Calculated properties

1. NbMo3N4 in P-6m2, P-6m2-type order, 12% pairs of dissimilar atoms: GGA-PBEsol D(E) averaged from about 0.4 eV below to about 0.4 eV above E_F 0.450 states/eV per atom
2. CoMo3 in R-3m: r2SCAN meta-GGA (remark: not the ground state) D(E) averaged from about 0.4 eV below to about 0.4 eV above E_F 0.919 states/eV per atom, largest on-site spin moment 1.865 μB